First-principles data

Hf3PN6 in Cmc2_1, No. 36 / r²SCAN+SOC (remark: The undoped crystal's own electrons and holes change the coefficient by 10 μV/K or more up to 10²¹ per cm³ at 300 K, up to 10²¹ at 600 K and up to 10²¹ at 900 K, and the second set's often at heavier doping and lower temperature too. Those values, of which some even have their sign reversed, hang on the overlap, and on giving electrons and holes the same relaxation time. r2SCAN can close a real gap. HSE06 gives these bands no gap) / Sa (undoped, 300 K) 77 uV/K / Sa (undoped, 600 K) 133 uV/K / Sa (undoped, 900 K) 177 uV/K / intrinsic Seebeck coefficient along the b axis at 300 K 45 uV/K / intrinsic Seebeck coefficient along the b axis at 600 K 76 uV/K / intrinsic Seebeck coefficient along the b axis at 900 K 112 uV/K